* CsLuP2O7 in P21/c, No. 14: DFT (r2SCAN) 3p orbital population per P atom (occupied states) 1.1, centroid of the occupied P 3p PDOS (E_VBM = 0) -5.05 eV, 2p orbital population per O atom (occupied states) 5.0, centroid of the occupied O 2p PDOS (E_VBM = 0) -2.65 eV
* HfZr2Ni2Pd2As4 in Pm, No. 6: DFT (r2SCAN) 4d orbital population per Pd atom (occupied states) 9.2, palladium 4d band centre (filled states only, Fermi level at zero) -3.69 eV, 4s orbital population per As atom (occupied states) 1.5, arsenic 4s band centre (filled states only, Fermi level at zero) -12.21 eV, 4p orbital population per As atom (occupied states) 3.8, arsenic 4p band centre (filled states only, Fermi level at zero) -4.32 eV